Calculations on NaTaO3(11-20) surface in R3c (film 5.5 angstroms in thickness) with DFT-r2SCAN yield a valence band maximum below the vacuum level of 6.1 eV.

With MS2, we obtain for ScAlO3 perovskite(001) surface (film 7.5 angstroms in thickness) a valence band maximum below the vacuum level of 6.6 eV.